{"compound": "the aqueous cleavage of the Si-O bond of Si(OH)3-OSO2OH (a cluster model of SiO2 in sulfuric acid) by OH⁻ with N(CH3)4⁺", "system": "3 further explicit waters, etchant at 1 mol/L, its parts already together, an alternative to the lowest path found, associative path", "method": "ωB97M-V/C-PCM//B3LYP-D4", "remark": "this method missed its lab check", "largest free energy barrier at 25 °C measured from the reactants or any preceding minimum [kJ/mol]": 59.1}
{"compound": "the aqueous cleavage of the Si-H bond of SiH-H on an edge of a ten-atom cage cut from silicon and capped with H, as on a (100) face (a cluster model of silicon) by acid hydrolysis with H3O⁺", "system": "3 further explicit waters, etchant at 1 mol/L, direct path with no adduct", "method": "PBE0-D3(BJ)/SMD//B3LYP-D4", "remark": "this method missed its lab check; probably too high, as the hydronium must stay beside the bond", "largest free energy barrier at 25 °C measured from the reactants or any preceding minimum [kJ/mol]": 128.9, "log10 of the per-bond transition state theory rate in s⁻¹ at 25 °C in 1 M etchant": -9.8}
{"compound": "wet-etch scission of the Si-O linkage of the low-k or silane-monolayer model cluster Si(C(CH3)3)(OH)2-OSiH3 by HF in the presence of H3O⁺", "system": "3 extra explicit H2O, [preassociated etchant] = 1 M, associative mechanism", "method": "r2SCAN-D4/SMD//B3LYP-D4", "remark": "this method missed its lab check", "largest free energy barrier at 25 °C measured from the reactants or any preceding minimum [kJ/mol]": 74.4, "log10(k_Eyring/s⁻¹) per bond at 25 °C with 1 mol/L pre-associated etchant": -0.2}
{"compound": "hydrolysis of the In–N bond in the InN cluster model InCl2(H2O)-NHIn(OH)2(H2O) by H2O in aqueous solution", "system": "3 extra explicit H2O, pure water, hydrolysis reaction", "method": "r2SCAN-D4/SMD//B3LYP-D4", "remark": "this method missed its lab check; the metal has fewer neighbors than in many solids, so may react far more easily than its film; the metal may hold too few waters; ωB97M-V's barriers on metals are below measured ones; forms with a further bridge, which can be much lower, were left out", "largest free energy barrier at 25 °C measured from the reactants or any preceding minimum [kJ/mol]": 59.5, "common logarithm of the transition-state theory (TST) rate per bond per second in pure water at 25 °C": 2.4}
{"compound": "SiF3–OSi(OH)F2 + H2O (aqueous Si–O cleavage assisted by H3PO4, SiO2 cluster model)", "system": "associative attack at 1 molar etchant, with 3 more water molecules included explicitly", "method": "ωB97M-V/C-PCM//B3LYP-D4", "remark": "this method missed its lab check; a lower path may exist", "overall free-energy barrier ΔG‡ (25 °C, largest climb from the reactants or any earlier minimum, even an off-pathway one) [kJ/mol]": 45.8, "log10 of the per-bond transition state theory rate in s⁻¹ at 25 °C in 1 M etchant": 4.8}
{"compound": "the aqueous cleavage of the Si-Ge bond of SiH2F-GeH3 (a cluster model of SiGe) by F⁻", "system": "3 further explicit waters, etchant at 1 mol/L, associative path", "method": "r2SCAN-D4/SMD//B3LYP-D4", "remark": "this method missed its lab check; ωB97M-V's barriers for Ge and SiGe are far above those from measured etch rates", "largest free energy barrier at 25 °C measured from the reactants or any preceding minimum [kJ/mol]": 33.2, "log10 of the per-bond transition state theory rate in s⁻¹ at 25 °C in 1 M etchant": 7.0}
{"compound": "Si–F bond cleavage in Si(OH)3-F via acid hydrolysis with H3O⁺ in water", "system": "associative attack at 1 molar etchant, with 4 more water molecules included explicitly", "method": "PBE0-D3(BJ)/SMD//B3LYP-D4", "remark": "this method missed its lab check; probably too high, as the hydronium must stay beside the bond", "largest free energy barrier at 25 °C measured from the reactants or any preceding minimum [kJ/mol]": 87.3, "log10 of the per-bond transition state theory rate in s⁻¹ at 25 °C in 1 M etchant": -2.5}
{"compound": "NH3-promoted aqueous hydrolysis of the Si-O bond at Si(OH)2-O in the SiO2 ring model Si(OH)2O(SiH2O)4", "system": "associative attack at 1 molar etchant, with 3 more water molecules included explicitly", "method": "ωB97M-V/C-PCM//B3LYP-D4", "remark": "this method missed its lab check", "largest free energy barrier at 25 °C measured from the reactants or any preceding minimum [kJ/mol]": 60.1, "log10 of the per-bond transition state theory rate in s⁻¹ at 25 °C in 1 M etchant": 2.3}